First-principles data

When NiZrGeAs (#129) is calculated with PBEsol, the lowest optical phonon at the zone centre (negative if imaginary) is 102.7 cm⁻¹.
We ran PBEsol on the (11-20) ZrTa2SiC4 surface (#156) (film thickness 5.0 Å) and found that its surface energy is 1.92 J/m2.